Computed values

| formula | symmetry | theory | result | expt. |
|---|---|---|---|---|
| triclinic La2O2(TeO3) | P-1, No. 2 | PBE | density 5.74 g/cm³; energy above competing phases -18 meV/atom; cohesive energy 5.93 eV/atom | - |
| tetragonal Nb4C2N | I4/mmm, No. 139 | r2SCAN | density 7.85 g/cm³; energy above competing phases 99 meV/atom; cohesive energy 7.30 eV/atom; states at Fermi level 0.42 per eV per atom | - |
| monoclinic Li3FeSiO5 | C2, No. 5 | r2SCAN+U | density 3.77 g/cm³; energy above competing phases 80 meV/atom | - |
| orthorhombic LiMnGeF7 | Pnn2, No. 34 | r2SCAN+rVV10 | density 3.91 g/cm³; cohesive energy 4.41 eV/atom | - |
| rhombohedral Ag2CrReO6 | R-3, No. 148 | r2SCAN+U | density 8.21 g/cm³; energy above competing phases 155 meV/atom | - |
| RbBrF4 | I4/mcm | r2SCAN+rVV10 | density 3.53 g/cm³; energy above competing phases -61 meV/atom; cohesive energy 2.75 eV/atom | - |
| hexagonal GeTa3Se6 | P6_3/mcm, No. 193 | r2SCAN | density 8.11 g/cm³; energy above competing phases 52 meV/atom; cohesive energy 5.09 eV/atom; states at Fermi level 0.30 per eV per atom | - |
| monoclinic Na2Cu2TeO6 | C2/m, No. 12 | PBE | density 4.61 g/cm³; energy above competing phases 14 meV/atom; cohesive energy 3.84 eV/atom | - |
| orthorhombic MnGeO4 | Pnc2, No. 30 | r2SCAN | density 5.82 g/cm³; energy above competing phases 33 meV/atom; cohesive energy 4.96 eV/atom | - |
| monoclinic BiIr2AsS2 | P2_1, No. 4 | r2SCAN+rVV10 | density 11.30 g/cm³; energy above competing phases 68 meV/atom; cohesive energy 4.96 eV/atom | - |
| hexagonal TbHTe | P-6m2, No. 187 | r2SCAN+rVV10 | density 8.21 g/cm³; energy above competing phases -133 meV/atom | - |
| BaCaSi2N4 | P21 | r2SCAN | density 4.24 g/cm³; energy above competing phases 67 meV/atom; cohesive energy 5.41 eV/atom | - |
| monoclinic Rb3TlY2O6 | C2/m, No. 12 | r2SCAN | density 5.97 g/cm³; energy above competing phases 22 meV/atom; cohesive energy 4.79 eV/atom | - |
| BaAgP7 | P-1 | r2SCAN | density 3.07 g/cm³; energy above competing phases 67 meV/atom; cohesive energy 3.53 eV/atom | - |
| Li3VO4 | P63mc | r2SCAN | density 2.70 g/cm³; energy above competing phases -149 meV/atom; cohesive energy 5.15 eV/atom | - |
| CaCl2 | Fm-3m | vdW-DF-cx | density 2.51 g/cm³ | CaCl2 (hydrophilite, Pnnm): density 2.15 g/cm³ |
| tetragonal CsBe4AsP2 | P4/mmm, No. 123 | r2SCAN+rVV10 | density 3.63 g/cm³; cohesive energy 3.73 eV/atom | - |
| orthorhombic niobium dioxide chloride (NbO2Cl) | Pnma, No. 62 | r2SCAN+rVV10 | density 3.65 g/cm³; energy above competing phases 16 meV/atom; cohesive energy 5.96 eV/atom | - |
| orthorhombic Sr2C6(CO3)Cl2 | Amm2, No. 38 | r2SCAN+rVV10 | density 2.83 g/cm³; energy above competing phases 70 meV/atom; cohesive energy 6.39 eV/atom | - |
| trigonal NaTlPb2F6 | P3m1, No. 156 | r2SCAN | density 7.14 g/cm³; energy above competing phases 58 meV/atom; cohesive energy 3.85 eV/atom | - |
| L12 yttrium trialuminide | Pm-3m, No. 221 | r2SCAN | density 3.69 g/cm³; energy above competing phases 29 meV/atom; cohesive energy 4.16 eV/atom; states at Fermi level 0.27 per eV per atom | YAl3 (phase not stated): density 3.613 g/cm³ (X-ray density) |
| cubic Ba2MoReO6 | Fm-3m, No. 225 | r2SCAN+U | density 8.01 g/cm³; energy above competing phases -14 meV/atom; states at Fermi level 0.34 per eV per atom | - |
| triclinic CsAgCrO4 | P1, No. 1 | r2SCAN | density 4.31 g/cm³; energy above competing phases 35 meV/atom; cohesive energy 4.26 eV/atom | - |
| LiOH·2H2O | I4cm | r2SCAN+rVV10 | density 1.56 g/cm³; energy above competing phases 7 meV/atom; cohesive energy 3.70 eV/atom | - |
| orthorhombic La2MnGe6 | Amm2, No. 38 | r2SCAN | density 6.40 g/cm³; energy above competing phases 115 meV/atom; cohesive energy 4.26 eV/atom; states at Fermi level 0.38 per eV per atom | - |
| orthorhombic cesium lead fluoride (CsPbF3) | Pnma, No. 62 | r2SCAN+rVV10 | density 6.05 g/cm³; cohesive energy 4.04 eV/atom | CsPbF3 (Pm-3m): density 6 g/cm³ |
| tetragonal Os4Al5 | I4/mmm, No. 139 | r2SCAN | density 11.76 g/cm³; energy above competing phases 297 meV/atom; cohesive energy 5.83 eV/atom; states at Fermi level 0.40 per eV per atom | - |
| tetragonal RbMn2NTe | I4mm, No. 107 | r2SCAN | density 4.98 g/cm³; cohesive energy 3.40 eV/atom | - |
| Cs4Pd2Sn9 | I4mm | PBE | density 4.75 g/cm³; energy above competing phases 28 meV/atom; cohesive energy 2.90 eV/atom | - |
| PbTaS2 | P63/mmc | r2SCAN+rVV10 | density 8.71 g/cm³; energy above competing phases -31 meV/atom; cohesive energy 5.42 eV/atom; states at Fermi level 0.28 per eV per atom | - |
| Li2NiMn2O5 | Immm | r2SCAN+U | density 4.77 g/cm³; energy above competing phases 103 meV/atom | - |
| Li3NbO4 | P21/m | r2SCAN | density 3.14 g/cm³; energy above competing phases 28 meV/atom; cohesive energy 5.42 eV/atom | - |